First-principles data

silicon, Au_Si–Naᵢ pair, charge +1, spin 1/2, about Cs symmetry, nucleus: Au with 4 Si at 2.42 to 2.49 Å and 1 Na at 2.68 Å, part of the defect, 2.42 Å from the atom with the most spin / HSE06 (remark: transition-metal guests' couplings missed their lab check; the ground state is unsure) / smallest-magnitude principal value of the ¹⁹⁷Au hyperfine tensor 0.97 MHz / intermediate-magnitude principal value of the ¹⁹⁷Au hyperfine tensor -44.1 MHz / largest-magnitude ¹⁹⁷Au hyperfine A-tensor eigenvalue -62.1 MHz / ¹⁹⁷Au isotropic hyperfine constant, core-polarization contribution -1.24 MHz
transition state of the gas-phase ligand exchange Ru(Me-amd)2(CO)2 + BCl3 → Ru(Me-amd)Cl(CO)2 + BCl2N(C(CH3)(NCH3))(CH3), singlet path, step 1 of 2; Me-amd: N,N'-dimethylacetamidinate / ωB97X-D3(BJ) / Ru–N separation for the bond that undergoes scission in the reaction 2.13 Å / Ru-N Mayer bond order (bond broken by the reaction) 0.46 / B–Cl separation for the bond that undergoes scission in the reaction 1.90 Å / B-Cl Mayer bond order (bond broken by the reaction) 0.96 / separation of the ruthenium and chlorine atoms between which the reaction forms a bond 2.99 Å / Ru–Cl Mayer BO (bond made in the reaction) 0.25
the reaction CH3N(CH3)CH2CH(O)N(CH3)CH3* → CH3N(CH3)CH(O)CHN(CH3)CH3* + H* on Co(0001) / rev-vdW-DF2 (remark: this method missed its lab check) / activation barrier relative to the adsorbed reactant 1.06 eV
hydroxylated monoclinic HfO2(-111), with 2.3 terminal OH and 2.3 bridging OH per nm², reaction O-H* + O-Hf(OtBu)3* → (O)2Hf(OtBu)2* + tBuOH (later ligand exchange; following O-H* + Hf(OtBu)4 → O-Hf(OtBu)3* + tBuOH; the grafted Hf is bonded to two O of the surface), 1.31 nm² cell / ωB97M-V//r2SCAN+rVV10 (remark: not checked against measurements; may be largely strain) / ΔE_r to the adsorbed product state, prior to desorption 1.25 eV
surface-hydroxylated m-ZrO₂(1̄11) (4.5 OH_br/nm²), N atom (bonded to 3 F, and to Zr of the surface) of intact adsorbed NF3, surface coverage 0.75 nm⁻² / HSE06 ΔSCF on r2SCAN+rVV10 geometries (remark: its lab check passed, but had no case like this; at best metastable, as a reacted form is lower; less sure, as electrons probably drifted into a level that the hole pulls down; functionals disagree widely) / N 1s BE (vs. E_vac of the adsorbate-free surface, one-point calibration to experiment) 412.96 eV
reaction Ir(EtCp)(cod)* → Ir(cod)* + (EtCp)* on Ir(211) precovered with 7.7 NH per nm², 1.82 nm² cell, cod: 1,5-cyclooctadiene / harmonic transition-state theory on optB88-vdW//rev-vdW-DF2 (remark: the same calculation in rev-vdW-DF2 missed its lab check on clean surfaces' barriers; the saddle has no imaginary mode on a rigid slab; any barrier to entering the layer is left out; DFT didn't follow the whole path; may be too fast, as any rise to the separated fragments isn't counted) / log10 of the probability of reaction per impinging gas molecule at 300 °C, provided the layer does not block it -3.4
Ta₅N₆ (space group P6₃/mcm), La_Ta center, lowest-energy inequivalent site / r²SCAN / net Bader charge of lanthanum 1.70 e / magnetic moment on the La atom 0 μ_B / relaxation volume ΔV_rel 14.6 Å^3 / minimum La-N distance 2.33 Å
gas-phase ion-pair formation e⁻ + La(OH)(OEt)2 → La(OEt)2⁺ + OH⁻ + e⁻ / B2GP-PLYP-D3(BJ)//ωB97X-D3(BJ) (remark: not checked against measurements) / thermodynamic threshold energy at 0 K 8.11 eV
the gas-phase ligand exchange CoCl2 + Si2H6 → CoHCl + SiH3SiH2Cl / transition-state theory with Eckart tunneling on PW6B95-D3(BJ)//ωB97X-D3(BJ) (remark: not checked against measurements) / log10 k at 100 °C (high-pressure limit, k in cm³ molecule⁻¹ s⁻¹) -19.5 / log10 k at 200 °C (high-pressure limit, k in cm³ molecule⁻¹ s⁻¹) -18.2 / log10 k at 300 °C (high-pressure limit, k in cm³ molecule⁻¹ s⁻¹) -17.4 / log10 k at 400 °C (high-pressure limit, k in cm³ molecule⁻¹ s⁻¹) -16.7
the reaction AlCpI2* → AlI2* + (Cp)* on Al/Cu-terminated θ-CuAl2(101) / r2SCAN+rVV10//rev-vdW-DF2 (remark: this method puts whole depositions too far uphill) / surface reaction energy ΔE, each adsorbate in its own cell 0.20 eV
HBr adsorbed on α-cristobalite SiO2(101) with 4.9 OCH3 per nm², coverage 0.61 per nm², intact / r2SCAN+rVV10 (remark: distant slab atoms move, so it may depend on the cell's size; at best metastable, as a reacted form is lower in r2SCAN+rVV10) / substrate deformation energy E_def,sub 0.08 eV / adsorbate distortion energy 0.03 eV / interaction energy of the deformed adsorbate and surface -0.47 eV / nonlocal correlation contribution to the adsorption energy (dispersion) -0.12 eV / adsorption-induced change in zero-point energy 0.05 eV / highest harmonic vibrational frequency of the adsorbate 2046 1/cm
4H-silicon carbide, Mg_Si–Si_C pair, on the hexagonal site of Si and the quasi-cubic site of C, magnetic moment 2 μB at charge +2 and 1 μB at charge +1, metastable configuration at charge +2 / DD-r2SCAN + one-dimensional multiphonon theory with HSE06 coupling (remark: it has rearranged away from the named sites; one charge is never the lowest (negative U); depends on where the coupling is taken; such values missed their lab check badly, and real capture can be far faster) / direct MPE hole capture cross section at room temperature (initial charge +1) 4.4e-18 cm²
amorphous In-Ga oxide (In:Ga = 1:1), O atom (bonded to 1 In and 1 Ga; to 1 In and 2 Ga without the defect; 3.29 Å from the defect) at an O vacancy holding one H (charge +1; as H on metal; the missing O was bonded to 2 In and 1 Ga; nearest metals Ga at 1.7 Å, In at 2.2 Å, In at 2.3 Å, In at 3.6 Å and In at 3.7 Å) / r²SCAN (remark: not checked against measurements; a learned potential made the glass; without the cell's charged background, about 0.2 eV higher per unit of positive charge; with the core hole its sign may differ) / initial-state O 1s binding energy relative to the average for oxygen in the defect-free film 0.04 eV / initial-state contribution to the O 1s binding energy shift, referenced to the same atom with no defect present 0.09 eV
HfO₂:Be (Pca2₁, 3.12% cation-site substitution, 1.56% of O sites vacant for charge balance), ε = 0% (biaxial), (001) film, Hf₃₁BeO₆₃ SQS supercell, uniform P reversal, spacer and polar layers trading places / r2SCAN+rVV10 / average displacement of the anions with respect to the cations 0.500 Å / effective charge of an anion over its travel -1.99 e
hydroxylated rutile SnO₂ (110) surface with terminal and bridging OH densities of 4.7 and 4.7 nm⁻² respectively, reaction O-H* + InEt3 → O-InEt2* + C2H6 (first ligand exchange), 1.29 nm² supercell / RPBE//r2SCAN+rVV10 (remark: not checked against measurements; charge probably enters the slab's conduction band, so it's sensitive to the k-mesh and method; sensitive to the slab's thickness) / adsorption energy before reaction, E(adsorbed) − E(separated) 0.34 eV
copper (space group Fm3̄m), pair of Mg atoms, each substituting for Cu,, 108-site supercell, pair separation 4.39 Å, lattice-site separation 4.37 Å, 2 common host neighbors / RPBE on rescaled r2SCAN geometries (remark: the same calculation in r2SCAN missed its lab check on indium's pairs in Cu and Ag) / pair binding energy (positive when binding is favorable) 0.005 eV
amorphous gallium-zinc oxide (1:1 Ga:Zn), O atom (bonded to 2 Ga and 1 Zn; 3.67 Å from the defect) at an O vacancy with one H 2.8 Å away (charge -1; as H on metal; the missing O was bonded to 2 Ga and 1 Zn; the metals nearest to the vacant site are Ga at 1.5 Å, Zn at 1.9 Å, Ga at 2.1 Å, Zn at 3.3 Å and Ga at 3.4 Å) / HSE06 on r2SCAN geometries (remark: such values missed their lab check; a learned potential made the glass; metals trap two of the electrons) / ¹⁷O quadrupole coupling constant (C_Q) 5.98 MHz
beta-Ga2O3 (space group C2/m), Fe on Ga's site next to interstitial H, in its lowest form at each charge / r²SCAN (remark: the supercell may bias an open shell's anisotropy; not checked against measurements) / lowest eigenvalue of the elastic dipole tensor in charge state 0 (positive for lattice expansion) 2.7 eV / second-largest principal component of the elastic dipole tensor for charge state 0 (positive if the defect expands the lattice) 8.5 eV / largest principal value of the elastic dipole tensor in charge state 0 (positive for lattice expansion) 8.7 eV
bulk Ni (space group Fm-3m), etch reaction Ni(s) + 2 CO(g) → Ni(CO)2(g) / RPBE//r2SCAN+rVV10 (remark: not checked against measurements) / overall ΔE per removed atom -0.22 eV
amorphous indium-zinc oxide (1:2 In:Zn), O atom (bonded to 3 In and 1 Zn; 3.06 Å from the defect) at an O vacancy (charge +2; the missing O was bonded to 1 In and 3 Zn; nearest metals Zn at 1.8 Å, In at 2.5 Å, Zn at 2.5 Å, Zn at 2.6 Å and In at 3.3 Å) / HSE06 on r2SCAN geometries (remark: such values missed their lab check; a learned potential made the glass; includes a lasting rearrangement of the glass) / ¹⁷O quadrupole coupling constant (C_Q) -2.55 MHz
amorphous indium gallium zinc oxide with an atomic ratio of In:Ga:Zn = 4:1:1, In atom (bonded to 5 O at 2.08 to 2.37 Å), defect-free, melt-quenched sample 6 / r2SCAN with semicore states (remark: such values missed their lab check, which had only other elements; a learned potential made the glass) / ¹¹⁵In quadrupolar coupling constant C_Q -300 MHz
O vacancy close to the interface of a HfO₂/SiO₂ gate stack on Si₀.₇₅Ge₀.₂₅(001) biaxially strained to match Si, 1.2 Å into the amorphous SiO2 from interface 1, the upper (001) face of Si0.75Ge0.25 against SiO2, total charge 0, reaction: Si-Si + HF → Si-F + H-Si / r²SCAN (remark: one path at one site in one model; may include a change elsewhere in the stack; not checked against measurements) / initial-state energy relative to the isolated neutral site and gas-phase HF -0.30 eV / apparent reaction barrier measured from the isolated neutral site and gaseous HF 0.62 eV / final-state energy, E_FS, with the bare neutral site and HF in the gas phase as the energy zero -2.65 eV
amorphous indium-gallium oxide (1:5 In:Ga), Ga atom (bonded to 4 O; 3.50 Å from the defect) at interstitial H (charge -1; as a hydroxyl; nearest metals Ga at 2.2 Å, In at 2.6 Å, Ga at 2.8 Å, Ga at 2.8 Å and Ga at 3.1 Å) / LAK on r2SCAN geometries (remark: such values missed their lab check; a learned potential made the glass; metals trap two of the electrons, and in HSE06 such forms are almost never as stable as charge +1; includes a lasting rearrangement of the glass) / ⁷¹Ga quadrupole coupling C_Q (eQV_zz/h) 21.4 MHz
an extra F atom in amorphous Ta50N32O18, mean over cells, without zero-point energy / PBEsol on rescaled r2SCAN geometries (remark: not checked against measurements; a site's energy may be too low, if the glass itself settled; a cell of the glass isn't fully settled; the settled glass's own saddles weren't calculated, which makes the barrier unsure; a most stable site has a host atom moved to another place, and a lower one may have been missed; for H in metallic glasses such barriers are mostly above the measured ones; a learned potential made the glass) / activation energy for diffusion 3.11 eV
SiH₃CH₃* → CH₃* + SiH₃* on tetragonal MoSi₂(112) (Si-terminated) with 16.9 Si/nm² preadsorbed, supercell area of 1.24 nm² / rev-vdW-DF2 (remark: this method missed its lab check on clean surfaces' barriers; the layer has a lower arrangement that the search missed; the surface itself rearranges; counts from the reactant's rearranged layer; the top may be too high, as its layer is in a higher form than the reactant's; the clean surface was searched harder than the layer) / ΔE_TS relative to the clean surface (gas-phase reference for both) 0.16 eV
gaseous GeH2(CF3), name: dihydrido(trifluoromethyl)germanium / G0W0@ωB97X-D3(BJ)//ωB97X-D3(BJ) (remark: not checked against measurements) / vertical ionization energy from occupied level 7 (counted from the HOMO, degenerate levels as one) 15.7 eV / vertical ionization energy from occupied level 8 (counted from the HOMO, degenerate levels as one) 16.8 eV / vertical ionization energy from occupied level 9 (counted from the HOMO, degenerate levels as one) 17.2 eV / vertical ionization energy from occupied level 10 (counted from the HOMO, degenerate levels as one) 17.7 eV / vertical ionization energy from occupied level 11 (counted from the HOMO, degenerate levels as one) 20.0 eV / vertical ionization energy from occupied level 12 (counted from the HOMO, degenerate levels as one) 20.2 eV
amorphous Ga-Zn oxide (Ga:Zn = 2:1), O atom (bonded to 2 Ga and 1 Zn; to 1 Ga and 2 Zn without the defect; 3.42 Å from the defect) at interstitial H (charge +1; as a hydroxyl; nearest metals Ga at 2.3 Å, Ga at 2.6 Å, Ga at 2.7 Å, Ga at 3.1 Å and Ga at 3.3 Å) / r²SCAN (remark: not checked against measurements; a learned potential made the glass; includes a lasting rearrangement of the glass; without the cell's charged background, about 0.2 eV higher per unit of positive charge; with the core hole its sign may differ) / initial-state O 1s binding energy relative to the average for oxygen in the defect-free film -0.04 eV / initial-state contribution to the O 1s binding energy shift, referenced to the same atom with no defect present 0.84 eV
W on Ga's site with added H near the interface of amorphous SiO2 on β-Ga2O3(-201), 2.6 Å from interface 1 on the β-Ga₂O₃ side / r²SCAN (remark: one site in one model; not checked against measurements) / binding energy (positive if bound) relative to interstitial H 5.2 Å into the β-Ga2O3 (Fermi level at the VBM of β-Ga2O3) -0.98 eV / binding energy (positive if bound) relative to interstitial H 5.2 Å into the β-Ga2O3 (Fermi level at mid-gap of β-Ga2O3) -0.65 eV
Ge(111) terminated with 1 ML H (one per top Ge atom) and carrying an extra 9.6 H/nm², removal of one surface atom as GeH4(g), 1.25 nm² supercell / r2SCAN+rVV10 (remark: not checked against measurements; a rebuilt layer, which a real surface needn't reach; an upper bound) / lowest-energy removal cost among the sites examined, any ligands taken off the surface 1.36 eV
bulk CuBr crystal (space group F-43m), etch reaction CuBr(s) + 2 NH3(g) → CuBr(NH3)2(g) / r2SCAN+rVV10 / overall ΔE per removed atom 0.24 eV
gaseous Ru(cod)(CO)3, cod: 1,5-cyclooctadiene / ωB97X-D3(BJ) / dipole moment μ 3.05 D
second intermediate in the aqueous cleavage of the Ti-O bond of Ti(OH)3-OTi(OH)3 (a cluster model of TiO2) by two HF, 3 further explicit waters, etchant at 1 mol/L, its parts already together, a path on which the metal first binds the new group; at this point: with the bond whole and a new group other than water on the metal / ωB97M-V/SMD//B3LYP-D4 / Ti-O Wiberg bond order (bond to the leaving group) 1.27